Computed values

HgZnS2 (space group Pmn21) was studied in PBEsol, where its bulk modulus equals 68 GPa.
Within optB88-vdW, orthorhombic Ba4SeSH4 (space group Cmmm) is found to have a bulk modulus of 37 GPa.
Ge3C (space group R-3m) was studied in GFN1-xTB (tight binding), where its bulk modulus equals 97 GPa.
Within LDA, Cs2SiCl4Br2 (space group I4/mmm) is found to have a bulk modulus of 19 GPa.
Within PBEsol, orthorhombic InSi (space group Cmcm) is found to have a bulk modulus of 60 GPa.
KNa2AuS2 (space group Pnnm) was studied in SevenNet-l3i5 (machine-learned potential) (remark: doubtful: it relaxed to a cell whose proportions differ from the given one's by over 8%), where its bulk modulus equals 20 GPa.
cubic Mg3HgS4 (space group P-43m) was studied in PET-OMAD-S (machine-learned potential), where its bulk modulus equals 57 GPa.
Within LDA, Cd3SeSTe (space group C2221) is found to have a bulk modulus of 54 GPa.
cubic Ta3Pd (space group Pm-3n) was studied in MACE-MPA-0 (machine-learned potential), where its bulk modulus equals 213 GPa.
Within PBEsol, YFe2S3 (space group P-3m1) (remark: not the ground state) is found to have a bulk modulus of 91 GPa.
Within PBEsol, orthorhombic VRuIrPt (space group Pmmm) is found to have a bulk modulus of 322 GPa.
Within PBEsol, Sc3Ru2Ni (space group P4/mmm) is found to have a bulk modulus of 142 GPa.
cubic HfAuGa (space group F-43m) was studied in LDA, where its bulk modulus equals 149 GPa.
monoclinic RbLiCd3O4 (space group Cm) was studied in PBEsol, where its bulk modulus equals 74 GPa.
Within SevenNet-0 (machine-learned potential), hexagonal ScZrSnN (space group P-6m2) is found to have a bulk modulus of 135 GPa.
orthorhombic WRuCoIr (space group Pmmm) was studied in PBEsol, where its bulk modulus equals 343 GPa.
Within PET-OMat-S+D3(BJ) (machine-learned potential), monoclinic Cu2HgGeS2Se2 (space group C2) is found to have a bulk modulus of 68 GPa.
CsZnAs (space group P-6m2) was studied in MACE-MPA-0 (machine-learned potential), where its bulk modulus equals 25 GPa.
rhombohedral As2S2Se (space group R-3m) was studied in rev-vdW-DF2, where its bulk modulus equals 44 GPa.
rhombohedral ScTlS2 (space group R-3m) was studied in PET-MAD-S 1.6 (machine-learned potential), where its bulk modulus equals 45 GPa.
Within SevenNet-l3i5 (machine-learned potential), tetragonal TaCo2B2 (space group I4/mmm) is found to have a bulk modulus of 295 GPa.
Within HSE06, rhombohedral Na2Li2CaP2 (space group R-3m) is found to have a bulk modulus of 39 GPa.
Within rVV10, MnFeS2 (space group P-4m2) (remark: doubtful) is found to have a bulk modulus of 32 GPa.
Within PBEsol, tetragonal MgLuNO (space group P4/mmm) is found to have a bulk modulus of 167 GPa.